DFT results

formula & space group & case & theory & remark & calculated band gap [eV] \\
\hline
hexagonal AlCo$_3$ & P-6m2, hexagonal & - & PBE & - & 0.00 \\
rhombohedral Ge$_4$TeSe$_3$ & R3m, rhombohedral & +3.6% uniaxial strain parallel to [0001] & LDA (VWN) & doubtful: the gap is so narrow that the bands may be crossed or inverted & 0.13 \\